First-principles data

compound	space group	case	method	remark	result
N segregating to the (21-31) twin boundary of hexagonal close-packed Ru	-	area per solute atom of 0.93 nm²	r²SCAN	not checked against measurements; the host has moments that may be an artifact	free-surface segregation energy from an interstitial site in bulk Ru (negative if bound) (solute at its most stable site on either fracture surface) -2.89 eV
BF3 adsorbed on OH-terminated amorphous SiO2 (4.1 OH nm⁻²)	-	molecularly adsorbed at 0.69 per nm²	r2SCAN+rVV10	this method missed its lab check; one small patch, and a learned potential made the glass; the surface is metastable, as it has a lower form; at best metastable, as a reacted form is lower in r2SCAN+rVV10	adsorption energy (negative if bound) -0.85 eV
TiN(111), with a full layer of NH in the places of the next N versus methylated amorphous SiO2 (a model of SiOCH), with 2.8 Si-CH3 and 1.4 OH per nm²	-	initial uptake of bis(ethylcyclopentadienyl)ruthenium after the inhibitor (dimethylamino)trimethylsilane (100 Pa; a layer with a one-molecule gap in each cell wherever it stays, which leaves SiOCH with none), precursor supplied at 10 Pa	transition-state theory on rev-vdW-DF2//r2SCAN+rVV10 (no better than guessing on published processes)	this method missed its lab check on sticking probabilities; first steps on ideal surfaces, not a film's selectivity; one patch of a glass that a learned potential made; the limits are for a further step that takes 1 s or no time; the slab may have a lower form; this approach missed its lab check on selectivity; uptake on NH-covered TiN may be too low; uptake on SiOCH may be too high	lower limit of log10 of the uptake rate on NH-covered TiN over that on SiOCH (150 °C) -11.0; upper limit of log10 of the uptake rate on NH-covered TiN over that on SiOCH (150 °C) -8.1
bare Cu(111)	-	reaction tBuCOOH → C5H9O2* + H* (by C-H scission; tBuCOOH = pivalic acid), 0.88 nm² cell	rev-vdW-DF2//r2SCAN+rVV10	not checked against measurements	reaction energy (from the separated reactants to the adsorbed products, with the surface annealed) 0.46 eV
polar Pca2₁ ZrO2 containing Dy on 12.5% of cation sites together with compensating O-site vacancies on 3.12% of O sites	-	fully relaxed, single Zr28Dy4O62 SQS	GGA-PBEsol	a more distorted form of the stress-free polar phase is lower	mean static permittivity (at fixed strain) 26.9; static permittivity along the long axis a (at fixed strain) 21.8; static permittivity along b (at fixed strain) 27.2; static permittivity along the polar axis c (at fixed strain) 31.7
Nb(CH3O)2* dissociation to Nb(CH3O)* + CH3O* on NbSi2(10-12)-Si	-	-	r2SCAN+rVV10//rev-vdW-DF2	the same calculation in rev-vdW-DF2 missed its lab check; the saddle has no imaginary mode on a rigid slab	activation barrier from the adsorbed reactant 0.13 eV
amorphous In-Ga-Zn oxide (In:Ga:Zn = 1:1:4)	-	O atom (neighbours Ga at 1.89 Å (which has 4 O), Zn at 1.96 Å (4 O), Zn at 2.04 Å (4 O), Zn at 2.09 Å (5 O); 2.46 Å from the defect) at an O vacancy (charge +2; the missing O was bonded to 1 In and 3 Zn; nearest metals Zn at 2.0 Å, Zn at 2.3 Å, In at 2.4 Å, Zn at 2.6 Å and Zn at 3.3 Å), 1 eV broadening, energy scale calibrated to ZnO's measured peak	LAK with a full core hole on r2SCAN geometries	not checked against measurements; a learned potential made the glass	peak cross-section of the O K-edge absorption (1st of 2 peaks) 1.29 Mb; peak cross-section of the O K-edge absorption (2nd of 2 peaks) 0.36 Mb
wurtzite GaN with Ca on 16.7% of the cation sites and Sn on 16.7% of the cation sites	-	stress-free, one quasi-random Ga32Ca8Sn8N48 cell	r²SCAN	not checked against measurements	lattice constant a 3.337 Å; lattice constant c 5.365 Å
gas-phase dissociation WF5(NHMe) → WF4(NHMe) + F	-	-	B2GP-PLYP-D3(BJ)//ωB97X-D3(BJ)	not checked against measurements	bond dissociation energy at 0 K 4.46 eV
the gas-phase reaction Zr(CH2tBu)Cl3 → ZrCl3 + CH2tBu	-	-	ωB97M-V//PBE0-D3(BJ) in PySCF	not checked against measurements	bond dissociation enthalpy at 298 K 282.1 kJ/mol
an adlayer of OH on Al/Ni-terminated NiAl(110)	-	0.94 nm² cell	RPBE//rev-vdW-DF2	not checked against measurements; lies above a mixture of thinner and denser layers in rev-vdW-DF2	mean formation energy per adsorbate (4.3 per nm², against H2O(g) and H2(g)) -0.37 eV; mean formation energy per adsorbate (6.4 per nm², against H2O(g) and H2(g)) -0.38 eV; mean formation energy per adsorbate (8.5 per nm², against H2O(g) and H2(g)) -0.41 eV
cyclo[CH(SiCl2)CHCHCHCH] adsorbed on Ni/Si-terminated NiSi(010) (axes b < a < c)	-	-	optB88-vdW//rev-vdW-DF2	the same calculation in rev-vdW-DF2 missed its lab check	formation energy (against HCl(g), SiH4(g), CH4(g) and H2(g)) 1.51 eV
single O atom adsorbed on a free-standing 2H-WSe2 monolayer at +4% biaxial strain	-	-	HSE	-	most stable charge with Fermi level in mid gap 0.00 e; only stable charge 0.00 e
gas-phase ion-pair formation e⁻ + Si(OH)3(OMe) → Si(OH)3⁺ + OCH3⁻ + e⁻	-	-	ωB97M-V//ωB97X-D3(BJ)	not checked against measurements	thermochemical threshold energy at 0 K 10.46 eV
GeCl4/hydroxylated m-HfO2(-111), OH density 2.3 nm⁻² terminal and 2.3 nm⁻² bridging	-	coverage 0.76 per nm², reacted: split into GeCl3 (on Hf and O) and Cl (on Hf), 1 Ge-Cl bond opened	RPBE-D3//r2SCAN+rVV10	not checked against measurements; other products may be lower	reactive adsorption energy from the gas (negative if exothermic) -1.15 eV
amorphous multicomponent oxide with In, Ga and Zn cations in a mole ratio of 2:2:1	-	O atom (bonded to 2 In and 1 Ga; to 3 In and 1 Ga without the defect; 1.78 Å from the defect) at interstitial H (charge -1; as a hydroxyl; nearest metals In at 2.6 Å, In at 2.6 Å, In at 2.7 Å, Ga at 2.8 Å and In at 2.8 Å)	r²SCAN	such values missed their lab check; a learned potential made the glass; it may ionize in a larger cell; metals trap two of the electrons, and in HSE06 such forms are almost never as stable as charge +1	quadrupole coupling C_Q of ¹⁷O 4.03 MHz; field-gradient asymmetry η 0.44
an isolated pair of neutral Ni and W atoms	-	lowest electronic state found, relative to the separate atoms	scalar-relativistic Hartree-Fock	not checked against measurements	interaction energy (0.8 Å apart) 401.2 eV; interaction energy (0.9 Å apart) 233.4 eV
native cobalt oxide, modelled as wurtzite CoO(0001) with 5.7 bridging OH/nm²	-	HfCl4 adsorbed on a full inhibitor layer of acetic acid (bound by AcOH + OH* → C2H3O2* + H2O; 5.7 per nm²), less one molecule per cell,, 1.40 nm² of surface per supercell	transition-state theory on rev-vdW-DF2//r2SCAN+rVV10	not checked against measurements; this method nearly closes the oxide's gap; with estimated vibrations	Arrhenius activation energy of molecular desorption (250 °C) 1.71 eV; log10 of the rate constant of molecular desorption in s⁻¹ (150 °C) -2.5; log10 of the rate constant of molecular desorption in s⁻¹ (250 °C) 1.4; log10 of the rate constant of molecular desorption in s⁻¹ (350 °C) 4.1
amorphous SiOCN with 11% H (modelled as Si40O40N18C10H14)	-	reaction Si-N + HCl → Si-Cl + H-N of one molecule with one Si-N bond, at one 1.69 Å bond picked for a low transition state, with the attacked Si bonded to 2 O and 2 N, and the leaving N to 1 H and 2 Si at angles of 117° and 135° to the bond	transition-state theory on r2SCAN+rVV10	not checked against measurements; the glass is a bond-switching model; may be several orders of magnitude too high; the highest of 2 saddles; the attacked bond doesn't fully break; a higher saddle may lie on the way; no tunnelling or back reaction	log10 of the rate constant in s⁻¹ (once the molecule is beside the bond, 25 °C) -3.2; log10 of the rate per bond in s⁻¹ (in equilibrium with the gas at 1 bar, 25 °C) -3.2
rutile tin dioxide	P4_2/mnm	tin-site manganese (Mn_Sn)	DD-RSH-CAM	this method missed its lab check	lowest stable charge -1 e
bare TiN(100)	-	reaction IMe → C5H7N2* + H* (by C-H scission, with the H going to the surface's N; IMe = 1,3-dimethylimidazol-2-ylidene), 1.16 nm² cell	rev-vdW-DF2//r2SCAN+rVV10	not checked against measurements	reaction energy (from the separated reactants to the adsorbed products) -0.60 eV
amorphous In-Zn oxide (In:Zn = 1:2)	-	O atom (bonded to 1 In and 3 Zn; 3.88 Å from the defect) at an O vacancy holding one H (charge -1; as H on metal; the missing O was bonded to 1 In and 2 Zn; nearest metals Zn at 1.8 Å, Zn at 2.0 Å, In at 2.2 Å, In at 3.2 Å and Zn at 3.3 Å)	r²SCAN	not checked against measurements; a learned potential made the glass; it may ionize in a larger cell; metals trap two of the electrons, and in HSE06 such forms are almost never as stable as charge +1; without the cell's charged background, about 0.2 eV higher per unit of positive charge; with the core hole its sign may differ	initial-state O 1s binding-energy shift (relative to its element's mean in the defect-free film) 0.00 eV; initial-state O 1s binding-energy shift (relative to the same atom without the defect) 0.08 eV
indium gallium zinc oxide	R3m	gallium-site cadmium (Cd_Ga)	HSE	not checked against measurements	emission width at 300 K (electron capture at charge 0) 0.53 eV
amorphous In-Ga oxide (In:Ga = 1:5)	-	O atom (bonded to 3 Ga; 3.80 Å from the defect) at interstitial H (charge +1; as a hydroxyl; nearest metals Ga at 2.3 Å, Ga at 2.4 Å, Ga at 2.5 Å, Ga at 2.8 Å and Ga at 3.4 Å)	LAK on r2SCAN geometries	such values missed their lab check; a learned potential made the glass; includes a lasting rearrangement of the glass	quadrupole coupling C_Q of ¹⁷O 4.28 MHz
hydrogenated amorphous silicon carbonitride (SiCN:H) with 39% H (modelled as Si36N22C28H54)	-	reaction Si-CH3 + HCl → Si-Cl + CH4 of one molecule with one Si-CH3 bond, at one 1.87 Å bond picked as typical, with the attacked Si bonded to 1 H and 3 C, and the leaving C to 3 H and 1 Si at angles of 105°, 113° and 114° to the bond	rev-vdW-DF2 on r2SCAN+rVV10 geometries	barely checked against measurements; the glass is a bond-switching model; probably about 0.2 eV too low, to judge by coupled cluster on molecules; the highest of 2 saddles; a higher saddle may lie on the way	transition-state energy (relative to the free gas and the empty glass) 0.93 eV; activation barrier (from the molecule's lowest state beside the bond) 1.53 eV
CHCN* dissociation to CH* + CN* on NiSi2(111)-Si	-	-	harmonic transition-state theory on optB88-vdW//rev-vdW-DF2	the same calculation in rev-vdW-DF2 missed its lab check on barriers	log10 of the forward rate constant in s⁻¹ (200 °C) -5.4; log10 of the forward rate constant in s⁻¹ (300 °C) -2.2; log10 of the forward rate constant in s⁻¹ (400 °C) 0.1; log10 of the backward rate constant in s⁻¹ (300 °C, per site at unit coverages) 3.4
wurtzite-type GaN with gadolinium substituted on 33.3% of the cation sites	-	(0001) film, εxx = εyy = +3%, single SQS cell (Ga32Gd16N48)	GGA-PBEsol	not checked against measurements	lattice constant a 3.507 Å; lattice constant c 5.182 Å
amorphous In-Ga oxide (In:Ga = 3:1)	-	Ga atom (bonded to 5 O; 3.93 Å from the defect) at an O vacancy holding one H (charge -1; as H on metal; the missing O was bonded to 3 In and 1 Ga; nearest metals In at 2.0 Å, Ga at 2.1 Å, In at 2.5 Å, In at 3.3 Å and In at 3.6 Å)	LAK on r2SCAN geometries	such values missed their lab check; a learned potential made the glass; it may ionize in a larger cell; metals trap two of the electrons, and in HSE06 such forms are almost never as stable as charge +1; includes a lasting rearrangement of the glass	quadrupole coupling C_Q of ⁷¹Ga -8.1 MHz
single Au adatom on a free-standing pristine GaSe monolayer	-	-	RPBE on r2SCAN+rVV10 geometries	the same calculation in r2SCAN+rVV10 missed its lab check; may not be converged	energy relative to the free atom (at the transition state for passing through) 0.85 eV
amorphous multicomponent oxide with In, Ga and Zn cations in a mole ratio of 1:3:2	-	O atom (bonded to 1 In, 1 Ga and 1 Zn; 3.91 Å from the defect) at an O vacancy holding two H (charge 0; as two H on metals; the missing O was bonded to 1 In, 1 Ga and 2 Zn; nearest metals Zn at 1.7 Å, Ga at 1.9 Å, Zn at 2.3 Å, In at 2.4 Å and Zn at 3.5 Å)	r²SCAN	such values missed their lab check; a learned potential made the glass	quadrupole coupling C_Q of ¹⁷O 5.24 MHz; field-gradient asymmetry η 0.50
amorphous Si3N4 with surface densities of 4.3 NH2 and 4.3 NH per nm²	-	reaction N-H* + Ru(tmm)(CO)3 → N-Ru(CO)3(tmm·H)* (Ru(tmm)(CO)3 = tricarbonyl(trimethylenemethane)ruthenium) at a full inhibitor layer of acetic acid (bound by AcOH + NH2* → C2H3O2* + NH3; 4.3 per nm²), lateral cell area 1.16 nm², under 10 Pa of gas	transition-state theory on HSE06-D3(BJ)//r2SCAN+rVV10	not checked against measurements; its edge-sharing tetrahedra may be unusually reactive; one patch of a glass that a learned potential made; other bonds change too; the slab has a lower form; with estimated vibrations	log10 of the rate constant of the reaction from the adsorbed state in s⁻¹ (250 °C) -13.4
amorphous Al2O3 with 7.2 OH per nm²	-	reaction CoCp(CO)2 → Co(CO)2* + C5H5* (CoCp(CO)2 = dicarbonyl(cyclopentadienyl)cobalt), 1.11 nm² cell	r2SCAN+rVV10	this method missed its lab check on barriers; a higher saddle may lie on the way; one patch of a glass that a learned potential made; other bonds change too; the saddle covers only part of the step; the slab has a lower form	transition-state energy (relative to the separated reactants) 1.30 eV